Simulation summary

CuAgGeS3 [P1] / LDA+U (remark: doubtful: it includes the strain energy of another functional's geometry) / excess enthalpy over a mechanical mixture of Cc Cu₂GeS₃ and Cc Ag₂GeS₃: 4.226 meV per atom
CuAg3Ge2S6 [P1] / PBEsol+D3(BJ) (remark: doubtful: it includes the strain energy of another functional's geometry) / excess enthalpy over a mechanical mixture of Cc Cu₂GeS₃ and Cc Ag₂GeS₃: 3.612 meV per atom